Computed values

Formula, Case, Theory, Remark, Bulk energy of the parent phase with respect to monoclinic P21/c bulk [meV per cation]
freestanding (110)-oriented tetragonal Hf0.5Zr0.5O2 (P42/nmc) thin film with a thickness of 3 cation layers, "indexed on a 3.6 × 3.6 × 5.2 Å cell, Hf and Zr in alternate planes, bare", one-shot HSE06 on r2SCAN+rVV10 orbitals and geometries, not checked against measurements, 125.9